DFT results

[optB88-vdW] tetragonal Al1 Ga1 P2 (space group P-4m2, no. 115): E_mix (ref. GaP and AlP, both F-43m) = 2.272 meV/atom